Crystal; Symmetry; Theory; Lattice constant a [Å]; Lattice constant b [Å]; Lattice constant c [Å]; Density [g/cm³]; Mean distance to the nearest neighbour [Å]; Mean distance from Al to its 4 nearest neighbours [Å]
aluminum telluride (Al₂Te₅); P-1; HSE06+D3; 13.96; 4.144; 10.04; 4.976; 2.653; 2.644